Crystal  Case  Theory  Remark  O 1s binding energy shift in the initial-state approximation, relative to the O mean in the pristine film [eV]  O 1s binding energy shift in the initial-state approximation, relative to the same atom without the defect [eV]
amorphous indium zinc oxide with an atomic In:Zn ratio of 5:1  O atom (bonded to 4 In; 3.89 Å from the defect) at an O vacancy holding two H (charge 0; as two H on metals; the missing O was bonded to 3 In; nearest metals In at 1.8 Å, In at 2.3 Å, In at 2.4 Å, In at 3.1 Å and In at 3.3 Å)  r²SCAN  not checked against measurements; a learned potential made the glass; with the core hole its sign may differ  0.45  0.05
amorphous indium gallium zinc oxide with an atomic ratio of In:Ga:Zn = 1:1:4  O atom (bonded to 2 Ga and 1 Zn; 3.18 Å from the defect) at an O vacancy (charge 0; the missing O was bonded to 1 Ga and 2 Zn; nearest metals Ga at 1.5 Å, Zn at 1.7 Å, Zn at 2.2 Å, Zn at 3.1 Å and Zn at 3.2 Å)  r²SCAN  not checked against measurements; a learned potential made the glass; with the core hole its sign may differ  0.15  -0.20